First-principles data

A (1-11) slab of Zr3As4O20 [#2] (terminated by O (out of 3 O), with 2 O (out of 3 O) and O beneath) was studied in DFT-r2SCAN, where its m_loc of the uppermost O sites equals 0.64 Bohr magnetons. Within DFT-HSE06, the (N_i + N_i) complex in 4H-silicon carbide is found to have a metastable donor level (0/+) above E_v of 1.23 eV, a metastable donor level (0/+) below E_c of 1.91 eV, a metastable double acceptor level (2−/−) above E_v of 2.18 eV and a metastable double acceptor level (2−/−) below E_c of 0.96 eV. The (001) surface of Sr4MoO6 [C2/c] (ending in Sr over 2 O and, on the other side, ending in O over 2 Sr) was studied in r2SCAN+U, where its avg. surface energy γ_s equals 1.05 J m-2, its E_CBM − E_SS (lowest unoccupied surface state) equals 0.12 eV and its azimuthally averaged mean surface stress (tensile > 0) equals 0.4 N/m. Within r2SCAN with HSE06 band edges, O vacancy in La2OSeF2 [R-3m] (remark: further charges may be stable) is found to have a zero-phonon energy for hole capture at a centre of charge +1 of 2.02 eV, a Franck–Condon shift for hole capture at charge +1 of 0.71 eV, a ⟨ħω⟩ (h⁺ capture, initial q = +1) of 32 meV, a HR factor S, lower limit (h⁺ capture, charge state +1) of 21.8, a classical energy barrier for hole capture by multiphonon emission at charge +1 of 0.61 eV and an emission peak energy for radiative hole capture in charge state +1 of 1.31 eV. A configurationally random alloy of Gd2Si0.75Ge0.25O5 [#14] was studied in DFT-r2SCAN, where its average magnitude of the local Gd spin moment (atomic spheres) equals 6.86 Bohr magnetons. A (010) slab of AuAg3F12 [#2] (terminated by half a layer of F, with 2 F and F beneath and, on the other side, terminated by half a layer of F, with Ag2F2 beneath) was studied in DFT-r2SCAN, where its avg. surface energy γ_s equals 0.46 J m-2 and its azimuthally averaged mean surface stress (tensile > 0) equals 0.2 N/m. Within DFT-r2SCAN, a Va_O^0 center in calcium pyrovanadate [#2] (2i site at (0.04, 0.9, 0.63), O-rich conditions) is found to have a formation energy of the unrelaxed defect of 4.73 eV and a variation of the total magnetic moment of 2 Bohr magnetons. A Ni_Sr center in Sr2BaO3 [#164] was studied in r2SCAN with HSE06 band edges, where its FWHM at room temperature of the luminescence from hole capture by a centre of charge -1 equals 0.72 eV. Within r2SCAN+rVV10 with HSE06 band edges, a Va_Ga center in ordered Ga0.75Al0.25Sb [#215] (remark: further charges may be stable) is found to have a double acceptor level (2−/−) above E_v of 0.31 eV, a double acceptor level (2−/−) below E_c of 0.75 eV, a triple acceptor level (3−/2−) above E_v of 0.49 eV and a triple acceptor level (3−/2−) below E_c of 0.58 eV. Within r2SCAN+rVV10 with HSE06 band edges, Li on Hg's site in Mg3HgTe4 [P-43m] (remark: further charges may be stable) is found to have a ZPL energy for electron capture by the 0 charge state of 1.64 eV, a Franck-Condon shift d_FC for capture of an electron by a center of charge 0 of 0.51 eV, an average phonon energy for electron capture in charge state 0 of 22 meV, a HR factor S, lower limit (e⁻ capture, charge state 0) of 22.9, a classical CC-diagram barrier to nonradiative electron trapping by a defect of charge 0 of 0.63 eV and a peak emission energy E_em for electron capture at charge 0 (if radiative) of 1.13 eV. Within DFT-r2SCAN, Mg as a dilute alloying solute in Pt2Ca [#194] (remark: it replaces Pt) is found to have an E_sol at the solubility limit of 0.19 eV and a ΔV on adding the solute of 2.7 Å³ per solute atom. Interstitial Ge in Ca5Ge3O11 [P-1] was studied in r2SCAN with HSE06 band edges (remark: further charges may be stable), where its ZPL energy for electron capture by the +4 charge state equals 3.16 eV, its Franck-Condon shift d_FC for capture of an electron by a center of charge +4 equals 1.75 eV, its average phonon energy for electron capture in charge state +4 equals 31 meV, its HR factor S, lower limit (e⁻ capture, charge state +4) equals 56.3, its classical CC-diagram barrier to nonradiative electron trapping by a defect of charge +4 equals 0.28 eV and its peak emission energy E_em for electron capture at charge +4 (if radiative) equals 1.41 eV. Ca on Ga's site next to P on N's site in wurtzite GaN [P63mc] was studied in DFT-HSE06 (remark: Ca_Ga–P_N can rearrange into a lower defect), where its metastable transition level (3+/4+) above E_v equals 0.47 eV, its metastable transition level (3+/4+) below E_c equals 2.72 eV, its metastable triple donor level (2+/3+) above E_v equals 0.51 eV, its metastable triple donor level (2+/3+) below E_c equals 2.68 eV, its metastable double donor level (+/2+) above E_v equals 0.17 eV and its metastable double donor level (+/2+) below E_c equals 3.03 eV. A (001) slab of ZrMg7 [#139] (Mg-terminated, with Mg beneath) was studied in DFT-r2SCAN, where its E_vac − E_F equals 3.48 eV. An O_As center in ZnBeGe2As4 [#82] (under the most favorable growth conditions for the defect) was studied in r2SCAN with HSE06 band edges, where its formation energy at the VBM for charge state +1 equals 4.18 eV, its formation energy at the VBM for charge state 0 equals 3.97 eV, its formation energy at the VBM for charge state -1 equals 4.37 eV, its formation energy at the VBM for charge state -2 equals 5.73 eV and its formation energy at the VBM for charge state -3 equals 7.17 eV. The (Sr_Hf + In_Hf) complex in monoclinic hafnium oxide [#14] was studied in DFT-r2SCAN (remark: the host may rearrange around In_Hf–Sr_Hf(-1)), where its transition level (3−/−) above E_v equals 0.86 eV.